{"formula": "a shorted capacitor of polar (Pca21) Hf0.5Zr0.5O2 (001) between Mo(110) electrodes", "case": "8 cation planes thick, ordered alloy, bcc Mo strained to fit the film, single domain, polarization counted from cubic fluorite, with In in place of all the outermost cations and 1/2 O removed for each outermost cation at its top interface, polarized away from the top interface, planes counted from the interface that the polarization points away from", "xc": "r2SCAN+rVV10", "remark": "not checked against measurements; an interface reacted", "average Bader charge of the cations in cation plane 7 [e]": 2.66, "average Bader charge of the cations in cation plane 8 [e]": 2.35}
{"formula": "shorted MFM stack of RuAl(110)/o-Hf0.5Zr0.5O2(001) (Pca21)/RuAl(110)", "case": "8 cation planes thick, ordered alloy, CsCl-type RuAl strained to fit the film, abrupt single-domain model, polarization counted from cubic fluorite, with 1 O removed for each outermost cation at its top interface, polarized toward the top interface, planes counted from the interface that the polarization points away from", "xc": "r2SCAN+rVV10", "remark": "not checked against measurements", "average Bader charge of the cations in cation plane 7 [e]": 2.65, "average Bader charge of the cations in cation plane 8 [e]": 1.98}